First-principles data

According to r2SCAN+D3(BJ), Ga8Se7Te (P3m1, No. 156) has a formation energy from the elements of -0.6 eV/atom.
According to DFT-LDA, AlGa2H3K3Sb3 (Cm, No. 8) (remark: doubtful: it includes the strain energy of another functional's geometry) has a formation energy from the elements of -0.4 eV/atom.
According to r2SCAN meta-GGA, O6PbSnTi2 (Amm2, No. 38) has a formation energy from the elements of -2.5 eV/atom.
At the DFT-LDA level, Nb2Ru (P4/mmm, No. 123) shows a formation energy from the elements of -0.2 eV/atom.
According to DFT-LDA, Pb4SSe2Te (R3m, No. 160) has a formation energy from the elements of -0.5 eV/atom.
At the DFT-LDA level, GeLaRh (P-6m2, No. 187) (remark: doubtful: it includes the strain energy of another functional's geometry) shows a formation energy from the elements of -0.8 eV/atom.
At the r2SCAN+rVV10 level, MgZn3Sn4As8 (P1) shows a formation energy from the elements of -0.3 eV/atom.
At the PET-OMAD-S (machine-learned potential) level, Bi2Se2Te (Immm) shows a formation energy from the elements of -0.2 eV/atom. Experiment gives Bi2Se2Te (R-3m) a formation enthalpy of -128 kJ/mol.